Computed values

We ran PBEsol on Fe6SiGe2 in P-62m and found that its density of states within about 0.2 eV of the Fermi energy is 0.656 states/eV per atom, its spin polarization near the Fermi level is -56.85 %, its Hill shear modulus is 66.23 GPa, its Hill-averaged Young's modulus is 178.5 GPa, its single-crystal elastic constant C11 is 308.9 GPa and its single-crystal elastic constant C12 is 159.4 GPa.
We ran r2SCAN+SOC on MgSn₂Te₄Zn in C2/m and found that its density of states within about 0.2 eV of the Fermi energy is 0.162 states/eV per atom.
When LiS in P-6m2 is calculated with LDA, the density of states within about 0.2 eV of the Fermi energy is 0.235 states/eV per atom and the mean Fermi speed is 3.653 10⁵ m/s.
We ran r2SCAN on CuHfIrSc in F-43m and found that its density of states within about 0.2 eV of the Fermi energy is 0.625 states/eV per atom, its mean Fermi speed is 4.283 10⁵ m/s, its directionally averaged bare plasma frequency is 4.408 eV and its orientation-averaged ρλ product is 11.61 10⁻¹⁶ Ω m².
We ran r2SCAN+rVV10 on F₂NaS₂ in C2/m and found that its density of states within about 0.2 eV of the Fermi energy is 0.075 states/eV per atom.
When C₄Sc₄Zr in I4/m is calculated with HSE06, the density of states within about 0.2 eV of the Fermi energy is 0.524 states/eV per atom.
When ZrS in P4/nmm (+0.8% biaxial strain in the (110) plane) is calculated with HSE12s, the density of states within about 0.2 eV of the Fermi energy is 0.576 states/eV per atom.
We ran r2SCAN-L on Pd₅Pt in P-6m2 and found that its density of states within about 0.2 eV of the Fermi energy is 2.349 states/eV per atom.
When NiPd₅ in P4/mmm is calculated with LDA, the density of states within about 0.2 eV of the Fermi energy is 1.923 states/eV per atom, the spin polarization near the Fermi level is -29.25 % and the largest local spin magnetic moment μ_spin is 0.835 Bohr magnetons.
We ran r2SCAN+SOC on Au₂BaP₄ in I4/mmm and found that its density of states within about 0.2 eV of the Fermi energy is 0.303 states/eV per atom.
When AuCuMgSn in F-43m (on the lattice of MgNiCuSn) is calculated with rev-vdW-DF2, the density of states within about 0.2 eV of the Fermi energy is 0.248 states/eV per atom and the mean Fermi speed is 10.23 10⁵ m/s.
We ran PBEsol on Al₄InIr₅ in P4/mmm and found that its density of states within about 0.2 eV of the Fermi energy is 0.240 states/eV per atom, its Hill shear modulus is 110.2 GPa, its Hill-averaged Young's modulus is 285.2 GPa, its single-crystal elastic constant C11 is 401.0 GPa, its single-crystal elastic constant C12 is 132.3 GPa and its single-crystal elastic constant C13 is 169.6 GPa.
When MoRu in P2₁/m is calculated with HSE06, the density of states within about 0.2 eV of the Fermi energy is 0.825 states/eV per atom.
We ran r2SCAN-L on CaGe₂Ir₂ in I4/mmm and found that its density of states within about 0.2 eV of the Fermi energy is 0.649 states/eV per atom.
When GeMo in Pm-3m (on the lattice of MoSi) is calculated with r2SCAN, the density of states within about 0.2 eV of the Fermi energy is 1.118 states/eV per atom.
We ran TM on Si2MoVN4 in P3m1 and found that its density of states within about 0.2 eV of the Fermi energy is 0.277 states/eV per atom.
We ran r2SCAN on CNNb₂ in P3m1 and found that its density of states within about 0.2 eV of the Fermi energy is 0.643 states/eV per atom.
We ran PBEsol on Al₂CuSeTe₃ in P1 and found that its density of states within about 0.2 eV of the Fermi energy is 0.611 states/eV per atom.
We ran HSE06 on Ta3Mo2Co in P4/mmm and found that its density of states within about 0.2 eV of the Fermi energy is 0.556 states/eV per atom, its Hill shear modulus is 63.34 GPa, its Hill-averaged Young's modulus is 174.6 GPa, its single-crystal elastic constant C11 is 398.2 GPa, its single-crystal elastic constant C12 is 190.2 GPa and its single-crystal elastic constant C13 is 138.2 GPa.
When C15 Co₂Yb is calculated with HSE06, the density of states within about 0.2 eV of the Fermi energy is 0.619 states/eV per atom, the spin polarization near the Fermi level is -66.85 % and the largest local spin magnetic moment μ_spin is 1.953 Bohr magnetons.
When CaTe₃Y₂ in P-3m1 is calculated with r2SCAN, the density of states within about 0.2 eV of the Fermi energy is 0.382 states/eV per atom, the directionally averaged bare plasma frequency is 2.909 eV, the ħω_p,ab is 3.452 eV, the bare c-axis plasma frequency ωp,c is 1.243 eV, the orientation-averaged ρλ product is 32.50 10⁻¹⁶ Ω m² and the in-plane ρ0 × λ (⊥ c) is 23.33 10⁻¹⁶ Ω m².
We ran SCAN on AsNi₃Zn₂ in R-3m (remark: doubtful: the average over energy may be far from the value at the Fermi level itself, and can even change the other way) and found that its density of states within about 0.2 eV of the Fermi energy is 0.540 states/eV per atom.
We ran rev-vdW-DF2 on MgPt2In in P4/mmm and found that its density of states within about 0.2 eV of the Fermi energy is 0.255 states/eV per atom and its mean Fermi speed is 9.921 10⁵ m/s.
We ran optB88-vdW on CuPd₂Sc in I4/mmm and found that its density of states within about 0.2 eV of the Fermi energy is 0.316 states/eV per atom and its mean Fermi speed is 6.657 10⁵ m/s.
We ran r2SCAN on Rb2In2PbSn in P4mm (+1.8% shear strain between [001] and [110]) (remark: doubtful) and found that its density of states within about 0.2 eV of the Fermi energy is 0.181 states/eV per atom.
When B₄Ni in R-3m is calculated with r2SCAN, the density of states within about 0.2 eV of the Fermi energy is 0.159 states/eV per atom, the directionally averaged bare plasma frequency is 5.819 eV, the ħω_p,ab is 5.239 eV, the bare c-axis plasma frequency ωp,c is 6.833 eV, the orientation-averaged ρλ product is 11.37 10⁻¹⁶ Ω m² and the in-plane ρ0 × λ (⊥ c) is 13.75 10⁻¹⁶ Ω m².
We ran LDA on AgPd₂Sc₃ in P4/mmm and found that its density of states within about 0.2 eV of the Fermi energy is 0.781 states/eV per atom.
We ran LDA on Cu₇Si in Fm-3m and found that its density of states within about 0.2 eV of the Fermi energy is 0.276 states/eV per atom.
We ran r2SCAN on AgCu in Fd-3m (on the lattice of PdAg) (remark: doubtful) and found that its density of states within about 0.2 eV of the Fermi energy is 0.311 states/eV per atom.
We ran PBEsol on CLaMo₂Si₂ in P4/mmm and found that its density of states within about 0.2 eV of the Fermi energy is 0.491 states/eV per atom, its Hill shear modulus is 108.7 GPa, its Hill-averaged Young's modulus is 271.6 GPa, its single-crystal elastic constant C11 is 404.0 GPa, its single-crystal elastic constant C12 is 90.53 GPa and its single-crystal elastic constant C13 is 86.77 GPa.
When BaGaPtSr in R3m is calculated with WC, the density of states within about 0.2 eV of the Fermi energy is 0.963 states/eV per atom and the mean Fermi speed is 2.998 10⁵ m/s.
We ran r2SCAN+rVV10 on ZnGeAs2 in P-4m2 and found that its density of states within about 0.2 eV of the Fermi energy is 0.033 states/eV per atom and its energy difference ΔE with respect to the I-42d phase is 27.02 meV atom⁻¹.